Within rVV10, AgHS (space group Aem2) is found to have an average volume per atom of 19 Å3/atom.
SrInS2Cl (space group C2/m) was studied in DD-r²SCANH, where its calculated Eg equals 3.7 eV.